Relaxed structures from a DFT study of interstitial O near the interface of Al2O3 on Al0.25Ga0.75N(0001)

They can include metastable forms and reference structures, such as a clean host or a free molecule. Learned potentials proposed many of the starting structures, and made any amorphous part.

A periodic cell (Al142Ga112H8N150O159, charge +1, net moment 1 μB), relaxed in HSE06:
571
Lattice="11.037 11.47 0 -11.92 11.47 0 -0.3357 -0.4538 23.5157" pbc="T T T"
N -8.432 12.357 0.024
N 3.048 12.357 0.012
N 5.133 14.652 0.043
N 2.525 4 0.123
N -0.533 4.797 0.12
N -3.639 5.5 0.075
N 0.8 10.092 0.066
N -6.348 14.647 0.059
N 2.087 15.469 0.115
N -0.973 16.264 0.112
N -4.083 16.962 0.074
N 0.354 21.562 0.064
N 0.351 1.684 0.204
N 4.707 6.289 0.21
N -4.564 8.6 0.198
N 6.916 8.591 0.188
N -0.086 13.154 0.204
N -3.201 13.867 0.167
N 8.278 13.871 0.156
N 4.267 17.764 0.206
N 1.731 7.082 0.284
N -1.443 7.848 0.334
N -7.535 9.333 0.261
N 3.945 9.329 0.252
N -2.368 10.926 0.341
N 9.109 10.921 0.327
N -5.388 11.636 0.34
N 6.09 11.634 0.317
N 1.29 18.554 0.279
N -1.884 19.314 0.325
Al -6.753 12.928 0.74
Al 4.73 12.93 0.723
Ga -9.744 13.651 0.724
Ga 1.742 13.651 0.718
Ga -1.445 14.478 0.749
Ga -4.577 15.188 0.693
Ga 6.904 15.192 0.687
Ga -1.008 3.008 0.751
Ga 1.218 5.256 0.805
Ga -1.911 6.003 0.811
Ga -4.944 6.768 0.782
Al 3.484 7.574 0.847
Ga -8.921 10.625 0.758
Ga 2.567 10.625 0.754
Ga -0.521 11.341 0.807
Ga -7.605 15.934 0.771
Ga 3.876 15.937 0.763
Ga 0.778 16.725 0.795
Ga -2.353 17.47 0.803
Ga -5.386 18.233 0.781
Al 3.041 19.045 0.845
Ga -0.092 19.823 0.848
Ga -0.971 22.811 0.805
Ga 0.353 8.353 0.851
Ga -2.816 9.095 0.904
Ga 8.662 9.093 0.896
Al -5.82 9.84 0.874
Al 5.662 9.836 0.858
Al -3.641 12.19 0.898
Al 7.837 12.19 0.878
N -0.972 2.974 2.705
N 4.309 4.488 2.734
N -4.961 6.806 2.741
N 6.516 6.796 2.739
N 3.395 7.559 2.735
N 5.658 9.891 2.745
N -8.942 10.668 2.721
N 2.555 10.67 2.716
N 10.938 11.372 2.749
N -6.757 12.86 2.695
N 4.729 12.867 2.669
N -9.778 13.641 2.702
N 1.715 13.642 2.695
N -1.404 14.442 2.706
N -4.528 15.194 2.699
N 6.951 15.203 2.688
N 3.872 15.965 2.724
N 0.796 16.773 2.75
N 2.95 19.031 2.733
N 1.234 5.303 2.76
N -1.872 6.017 2.768
N 0.391 8.307 2.794
N -2.758 9.093 2.825
N 8.718 9.09 2.813
N -5.828 9.896 2.768
N -0.525 11.372 2.753
N -3.683 12.153 2.785
N 7.794 12.155 2.757
N -2.315 17.483 2.76
N -0.058 19.778 2.79
Ga 0.35 1.698 3.348
Ga 2.541 3.976 3.343
Ga -7.629 9.366 3.341
Ga 3.87 9.365 3.34
Al 6.057 11.654 3.332
Al -8.497 12.399 3.333
Al 3.004 12.403 3.329
Ga -0.069 13.173 3.343
Ga 8.284 13.949 3.348
Ga -3.181 13.954 3.35
Ga -6.289 14.665 3.323
Ga 5.193 14.666 3.314
Ga 2.108 15.45 3.335
Ga 4.307 17.757 3.348
Ga -0.535 4.749 3.377
Ga -3.653 5.507 3.357
Ga 4.747 6.282 3.351
Al 1.68 7.044 3.373
Ga -1.41 7.807 3.381
Ga -4.53 8.581 3.408
Ga 6.948 8.577 3.4
Ga 0.818 10.113 3.387
Ga -2.305 10.888 3.387
Ga 9.153 10.89 3.387
Al -5.425 11.655 3.358
Ga -0.971 16.224 3.367
Ga -4.093 16.973 3.355
Al 1.232 18.516 3.364
Ga -1.86 19.276 3.376
Ga 0.352 21.585 3.393
N 6.079 11.647 5.234
N 2.973 12.368 5.248
N 0.291 1.722 5.307
N -2.707 2.48 5.308
N 2.538 3.975 5.3
N -0.556 4.71 5.34
N -3.671 5.554 5.314
N -6.683 6.322 5.31
N 4.793 6.306 5.313
N 1.667 7.034 5.274
N -1.44 7.843 5.336
N -7.663 9.386 5.294
N 3.85 9.38 5.292
N -10.674 10.124 5.342
N 0.849 10.12 5.332
N 9.161 10.837 5.342
N -5.401 11.651 5.294
N -8.545 12.362 5.253
N -0.109 13.199 5.303
N -3.12 13.952 5.321
N -6.279 14.678 5.292
N 5.203 14.688 5.274
N 2.109 15.453 5.29
N -0.987 16.188 5.327
N -4.111 17.005 5.314
N 1.213 18.507 5.263
N -1.894 19.304 5.329
N -4.491 8.574 5.368
N 6.987 8.554 5.353
N -2.279 10.842 5.351
Ga 2.065 2.198 5.933
Al -0.991 2.963 5.939
Ga -4.068 3.741 5.911
Ga 4.312 4.504 5.893
Ga 1.217 5.255 5.946
Ga -1.876 6.03 5.917
Al -4.95 6.814 5.914
Al 6.529 6.8 5.904
Ga -8.064 7.572 5.902
Ga 3.432 7.58 5.91
Ga 0.355 8.329 5.932
Al -2.737 9.09 5.925
Al 8.729 9.083 5.924
Ga -5.876 9.848 5.902
Ga 5.639 9.866 5.906
Al -8.954 10.626 5.922
Al 2.575 10.63 5.913
Ga -0.483 11.395 5.935
Ga -3.608 12.154 5.878
Ga 7.839 12.154 5.918
Ga -6.787 12.905 5.888
Ga 4.743 12.902 5.894
Ga 1.678 13.669 5.937
Al -1.383 14.444 5.928
Ga -4.505 15.198 5.912
Ga 3.884 15.981 5.884
Ga 0.787 16.726 5.936
Ga -2.316 17.494 5.915
Ga -0.106 19.793 5.929
Ga -0.108 -0.08 5.957
N 4.268 4.484 7.84
N -4.943 6.834 7.807
N 6.534 6.795 7.795
N -2.715 9.114 7.83
N 8.749 9.096 7.822
N -8.955 10.597 7.834
N 2.626 10.605 7.815
N -6.921 12.944 7.843
N 4.738 12.92 7.847
N -1.326 14.431 7.839
N 3.844 15.974 7.827
N -0.082 -0.047 7.918
N 1.98 2.254 7.911
N -1.01 2.92 7.85
N -4.047 3.719 7.865
N 1.244 5.233 7.925
N -1.863 6.019 7.861
N -8.083 7.579 7.853
N 3.441 7.618 7.867
N 0.359 8.322 7.886
N -6.006 9.783 7.852
N 5.606 9.872 7.856
N -0.351 11.426 7.892
N -3.269 12.244 7.861
N 7.839 12.183 7.88
N 1.664 13.709 7.916
N -4.473 15.141 7.875
N 0.83 16.7 7.914
N -2.304 17.474 7.862
N -0.111 19.775 7.882
Ga -6.72 6.302 8.412
Ga 4.759 6.29 8.411
Ga 6.966 8.61 8.435
Ga -6.301 14.687 8.444
Ga 5.191 14.71 8.436
Al 0.271 1.7 8.542
Al -2.75 2.461 8.455
Al 2.554 3.973 8.478
Ga -0.579 4.721 8.502
Ga -3.641 5.536 8.466
Ga 1.687 7.051 8.503
Ga -1.406 7.781 8.509
Ga -4.524 8.647 8.451
Al -7.725 9.301 8.476
Al 3.891 9.369 8.466
Ga -10.72 10.084 8.539
Ga 0.905 10.078 8.536
Ga -2.024 10.787 8.505
Ga 9.174 10.886 8.499
Ga 6.065 11.661 8.499
Ga -8.681 12.406 8.515
Ga 2.985 12.394 8.506
Al -0.048 13.18 8.537
Al -3.034 14.069 8.471
Al 2.153 15.451 8.475
Ga -0.968 16.23 8.506
Ga -4.081 16.992 8.468
Ga 1.215 18.511 8.507
Ga -1.878 19.26 8.503
Ga -5.922 11.528 8.553
N -4.168 11.994 8.843
N -2.726 2.485 10.337
N -6.708 6.286 10.335
N 4.773 6.263 10.331
N -3.053 14.025 10.342
N 2.639 3.974 10.393
N -3.673 5.561 10.415
N 6.94 8.682 10.369
N -4.559 8.768 10.384
N -7.716 9.351 10.372
N 3.881 9.402 10.363
N -2.108 10.852 10.427
N 9.189 10.879 10.447
N -6.323 14.694 10.384
N 5.164 14.745 10.374
N 2.226 15.461 10.389
N -4.115 16.987 10.416
N -1.878 19.219 10.45
N 0.238 1.687 10.494
N -0.612 4.707 10.475
N 1.701 7.029 10.477
N -1.415 7.769 10.455
N -10.682 10.031 10.502
N 0.914 10.031 10.501
O -6.023 11.539 10.482
N 6.023 11.672 10.464
N -8.699 12.368 10.484
N 2.949 12.36 10.478
N -0.097 13.165 10.492
N -1.018 16.193 10.477
N 1.226 18.488 10.48
Ga -3.504 12.164 10.745
Ga -4.082 3.735 10.92
Ga 1.226 5.209 10.889
Ga -4.512 15.17 10.926
Ga 0.808 16.669 10.905
Al -1.058 2.949 11.048
Al 4.375 4.556 10.984
Ga -4.979 6.888 10.959
Ga 6.505 6.856 10.96
Ga -8.024 7.552 10.993
Ga 3.505 7.591 10.969
Ga -2.72 9.127 11.015
Ga 8.738 9.1 11.004
Al -6.009 9.834 11.03
Al 5.612 9.899 10.987
Ga 4.698 12.988 11.032
Al 3.954 16.036 10.989
Ga 1.987 2.253 11.086
Ga 0.353 8.257 11.146
Al -8.99 10.582 11.117
Al 2.601 10.597 11.118
Ga 7.833 12.169 11.055
Ga -7.007 13.037 11.072
Ga 1.683 13.709 11.071
Al -1.392 14.439 11.062
Ga -0.128 19.711 11.149
Ga -1.943 6.022 11.176
Ga -12.017 11.285 11.191
Ga -0.397 11.291 11.196
Ga -2.385 17.473 11.176
H -4.128 11.977 12.144
H 7.884 12.213 12.594
O 1.15 5.002 12.716
O 6.613 7.331 12.723
O -4.877 7.371 12.718
O 5.357 9.892 12.728
O -4.591 14.816 12.745
O -7.183 16.218 12.747
O 0.734 16.463 12.733
O -7.612 7.456 12.788
O 3.891 7.469 12.77
O -2.399 8.967 12.827
O -6.191 9.885 12.754
O 4.302 13.498 12.849
O 6.889 14.85 12.751
O 4.3 16.231 12.754
O -2.847 20.415 12.823
O -1.097 2.995 12.871
O -8.915 10.775 12.909
O 2.624 10.79 12.914
O -7.233 13.496 12.873
O -1.496 14.455 12.876
O 1.838 2.446 13.004
O -2.479 6.119 13.009
O 0.243 7.875 13.049
O -0.203 10.723 12.991
O 1.45 13.904 12.989
O -2.911 17.562 13.012
O -0.7 22.198 12.995
O -0.208 19.337 13.051
Al -3.317 7.655 13.56
Al -6.238 14.846 13.638
Al 5.252 14.857 13.631
Al -3.751 19.101 13.563
Al 0.474 3.596 13.682
Al -6.169 8.279 13.718
Al 5.34 8.276 13.695
Al -3.161 14.336 13.744
Al 0.088 15.038 13.682
Al -2.739 2.849 13.758
Al 3.998 6.03 13.797
Al 0.84 6.375 13.792
Al 4.195 10.717 13.831
Al 3.55 17.49 13.817
Al 0.398 17.842 13.798
Al -7.355 10.723 13.859
Al -0.881 9.192 13.951
Al 2.892 13.632 13.992
Al -8.644 13.651 14.017
Al -1.349 20.655 13.954
Al -10.358 11.146 14.195
Al 1.161 11.156 14.207
O -3.242 12.698 14.465
O -0.365 5.337 14.587
O 2.416 6.165 14.646
O 8.248 12.745 14.627
O -0.801 16.815 14.602
O 1.968 17.635 14.669
Al -2.149 5.704 14.799
O 6.976 8.546 14.754
O -4.508 8.561 14.757
O -6.381 11.859 14.804
O 5.101 11.869 14.817
Al -2.583 17.164 14.81
O -6.364 6.773 14.917
O 5.114 6.763 14.911
O -7.252 9.293 14.888
O 4.265 9.293 14.866
O -7.77 15.004 14.856
O 3.715 15.007 14.852
O -1.875 7.6 14.988
O -8.822 12.147 14.991
O 2.653 12.168 15.009
O -2.321 19.062 14.99
O 0.438 0.792 15.079
O -2.456 3.955 15.056
O 0.759 9.646 15.128
O -1.983 10.195 15.103
O 9.475 10.189 15.119
O -0.003 12.269 15.051
O -5.212 14.368 15.074
O 6.259 14.378 15.083
O -2.888 15.408 15.063
O 0.297 21.108 15.125
Al -1.76 11.925 15.202
Al 9.722 11.912 15.269
O 0.846 3.349 15.407
Al -4.864 12.533 15.392
Al 6.604 12.548 15.439
O 0.418 14.821 15.409
O -3.952 5.853 15.54
O -4.394 17.307 15.531
Al -3.449 9.539 15.83
Al 8.009 9.532 15.843
Al -4.959 7.241 16.016
Al 6.517 7.226 16.01
Al -3.976 4.138 16.189
Al -4.419 15.598 16.191
Al -0.118 4.74 16.335
Al -0.556 16.205 16.337
Al 2.363 6.348 16.418
O -4.179 11.023 16.373
O 7.271 11.001 16.407
Al -7.392 12.221 16.355
Al 4.07 12.22 16.36
Al 1.911 17.815 16.439
Al 0.096 13.394 16.544
Al 0.545 1.929 16.566
Al -7.455 9.024 16.58
Al 4.038 9.022 16.556
Al -7.569 15.328 16.601
Al 3.912 15.327 16.599
O -8.971 8.096 16.747
O 2.521 8.097 16.727
O -1.657 12.801 16.704
O -1.172 1.288 16.785
O -1.726 5.688 16.817
O 0.741 6.152 16.845
Al 0.994 9.102 16.777
O -2.173 17.152 16.816
Al 0.541 20.576 16.778
Al -1.827 7.469 16.912
O 0.294 17.607 16.882
Al -2.274 18.933 16.918
O -3.483 8.179 16.977
O -5.751 12.796 17.008
O 5.712 12.798 17.035
O -3.933 19.631 16.98
O -8.097 13.727 17.137
O 3.38 13.733 17.146
O -6.166 7.941 17.229
O 5.312 7.934 17.222
O -5.989 15.878 17.234
O 5.491 15.884 17.237
O 3.264 5.11 17.294
O -0.67 8.775 17.303
O -7.524 10.663 17.302
O 3.953 10.653 17.296
O 2.829 16.581 17.301
O -1.12 20.244 17.307
O -0.205 3.414 17.559
O -0.649 14.876 17.555
O -2.987 3.707 17.673
O -3.433 15.172 17.675
Al -4.744 11.749 17.907
Al 6.722 11.748 17.93
Al -2.311 13.852 17.945
Al -1.872 2.386 17.959
O -10.411 12.8 18.007
O 1.045 12.782 17.979
O -9.92 9.807 18.363
O 1.563 9.798 18.365
Al -2.398 5.246 18.564
O -3.425 12.561 18.636
O 8.043 12.571 18.649
Al -2.841 16.708 18.566
Al -8.661 13.701 18.814
Al 2.845 13.711 18.831
O -1.754 7.109 18.86
Al 5.062 7.579 18.946
O -2.197 18.568 18.861
Al -6.413 7.586 18.954
Al -1.202 9.211 18.975
Al -1.64 20.686 18.98
O -5.572 10.71 19.075
O 5.897 10.7 19.087
Al -10.401 11.386 19.107
Al 1.074 11.385 19.092
Al -6.035 16.012 19.058
Al 5.449 16.02 19.059
O 2.102 3.591 19.222
O -2.798 10.014 19.227
O 8.68 10.016 19.219
Al -7.392 10.575 19.218
Al 4.077 10.564 19.212
O -0.64 10.923 19.179
O 1.666 15.053 19.222
O -1.078 22.398 19.191
Al 0.272 3.363 19.343
Al 2.92 5.22 19.25
O 4.644 5.915 19.304
O -7.74 8.736 19.258
O 3.736 8.725 19.263
Al -0.165 14.822 19.334
Al 2.483 16.688 19.251
O 4.206 17.392 19.311
O 1.674 6.562 19.355
O 1.242 18.031 19.362
O -0.932 2.065 19.486
O -0.838 4.843 19.504
Al 1.937 8.365 19.529
O -8.526 11.995 19.476
O 2.948 11.994 19.463
O -1.369 13.523 19.471
O -7.138 14.659 19.532
O 4.35 14.667 19.537
O -1.279 16.302 19.505
Al 1.499 19.837 19.526
O -3.951 5.125 19.581
Al -2.08 11.858 19.572
Al 9.398 11.863 19.57
O -4.398 16.584 19.582
Al -0.192 6.574 19.701
Al -4.376 9.613 19.737
Al 7.103 9.601 19.728
Al -0.627 18.038 19.693
O -4.993 8.024 19.82
O 6.485 8.012 19.812
O 0.108 8.428 19.961
O -0.328 19.895 19.955
O -10.339 11.123 21.023
O 1.136 11.122 21.015
O 0.539 3.528 21.224
O 3.035 5.04 21.178
O -7.497 10.53 21.193
O 3.973 10.526 21.185
O -5.217 13.467 21.236
O 6.266 13.471 21.228
O 0.098 14.986 21.218
O 2.599 16.506 21.176
O -9.435 8.59 21.346
O 2.039 8.585 21.347
O -2.64 11.998 21.297
O 8.838 11.996 21.294
O -8.52 13.672 21.436
O 2.961 13.668 21.422
Al -6.705 14.322 21.42
Al 4.78 14.326 21.427
O -6.139 16.143 21.428
O 5.346 16.151 21.428
O -2.554 3.768 21.483
Al -3.896 5.048 21.52
O -0.678 6.288 21.463
O -4.256 9.682 21.508
O 7.227 9.669 21.498
Al 2.733 11.841 21.544
O -2.996 15.23 21.482
Al -4.341 16.509 21.518
O -1.114 17.754 21.456
O -3.473 6.847 21.616
O -6.665 7.56 21.605
O 4.814 7.553 21.601
O -1.465 9.199 21.635
Al 0.467 9.519 21.629
Al -8.741 11.844 21.552
O -3.912 18.306 21.61
O -1.905 20.663 21.623
Al 0.027 20.987 21.629
Al -0.896 4.465 21.717
Al 1.792 15.02 21.745
Al -1.336 15.93 21.704
Al 2.232 3.555 21.753
Al -4.865 7.997 21.764
Al 6.615 7.987 21.757
Al -3.601 13.505 21.784
Al 7.882 13.509 21.776
Al 4.459 5.809 21.857
Al -7.816 8.924 21.908
Al 3.662 8.919 21.9
Al 4.02 17.283 21.853
Al -1.861 7.462 22.022
Al -2.741 10.396 22.035
Al 8.738 10.391 22.023
Al -2.301 18.925 22.013
H 0.009 1.209 22.7
H -0.429 12.678 22.7
H 1.366 6.652 22.781
H -5.692 11.163 22.831
H 5.784 11.159 22.809
H 0.925 18.126 22.776
